DFT results

Pt2SeS in Fmmm, no. 69 (-0.75% [100] uniaxial strain) was studied in r²SCAN, where its volume per atom equals 20.1 Å³ per atom.